We ran r2SCAN+SOC on Ta2O2F3 (space group C2/c, No. 15) (remark: doubtful) and found that its average DOS within approximately ±0.4 eV of the Fermi level is 0.367 states/eV per atom.
We ran GGA-PBE on a neutral Mo vacancy (V_Mo) (site 2 of 2) in tungsten molybdenum chromium nitride WMo2CrN4 (space group P3m1, No. 156) (32-atom host supercell, chemical potentials taken from the elemental phases) (remark: doubtful) and found that its formation enthalpy is 0.28 eV.
When a Cl atom occupying a Te lattice site (Cl_Te) in ordered SnS1.5Te0.5 (space group R-3m, No. 166) (on 1 of 4 sublattice sites) is calculated with GGA-PBEsol, the substitution energy is -1.19 eV.
When the (101) facet of titanium vanadium silicide TiV4Si3 (space group I4/mcm, No. 140) (4.2-Å-thick slab) is calculated with PET-OMAD-S (machine-learned potential), the surface energy σ is 2.27 J/m^2.